First-principles data

* FrNbF6 (R-3), (11-20) surface, 4.1 Å film: PBEsol EA 3.58 eV
* B2 La1 O6 Sc1 (R-3), yttrium dopant on a lanthanum site, site fraction 1/4: MACE-MPA-0 (machine-learned potential) ΔE_sub 0.25 eV
* Al2 Cu2 Nb1 Ta1 (Amm2), neutral copper-on-aluminum antisite defect (next to 2 Al, 4 Cu, 3 Nb and 3 Ta), 36 atoms/cell: HSE06 average DOS within approximately ±0.4 eV of the Fermi level 0.500 states/eV per atom
* V7Co (I4/mmm), (100) surface, 4.1 Å film: HSE06 work function 4.70 eV
* CaMg6Y2 (P6/mmm), (11-20) surface, 13.5 Å film: r2SCAN work function 3.74 eV
* Mo3 W1 Zr2 (R-3m), neutral tungsten-on-molybdenum antisite defect, 24 atoms/cell: HSE06 average DOS within approximately ±0.4 eV of the Fermi level 0.415 states/eV per atom
* Au2 Ba1 In1 Sn1 (P4/nmm), (110)-oriented surface, 9.8 Å slab: HSE06 (remark: doubtful: it includes the strain energy of another functional's geometry) surface energy σ 0.60 J/m2
* Mg2HgSe3 (Cc): r2SCAN (remark: doubtful) hole conductivity effective mass (directional harmonic mean) 0.505 m₀
* Pd20Te7 (R-3), Cd substituting for Pd (site 3 of 4), 1 in 20: r2SCAN (remark: doubtful: the result may have an error that comes from the set-up or the analysis) average distance from the dopant site to its 10 nearest neighbors 2.923 Å
* Ba1 S1 Se1 (Cmcm), 2D sheet, 1L nanosheet: PET-OMat-S+D3(BJ) (machine-learned potential) cleavage energy Ecl 0.48 J/m2
* B3 C1 V3 (Cmcm), (001)-oriented surface, 7.4 Å slab: PBEsol work function 4.59 eV
* Pt2 Ru5 (Immm), (010)-oriented surface, 7.6 Å slab: r2SCAN average DOS within approximately ±0.2 eV of the Fermi level 1.181 states/eV per atom
* S1 Sc1 (P6_3/mmc), indium dopant on a scandium site, site fraction 1/16: PBEsol ΔE_sub 4.35 eV
* B1 N2 Sc1 (P3m1), (11-20)-oriented surface, 6.1 Å slab: GW (G₀W₀@r2SCAN) theoretical minimum direct band gap 2.353 eV
* K2 Se3 Te1 (P2_1/c), (001)-oriented surface, 6.3 Å slab: GAM EA 3.07 eV
* Li2 O3 Ta1 (C2/m): LAK (remark: doubtful: it includes the strain energy of another functional's geometry) ΔEf -2.63 eV atom⁻¹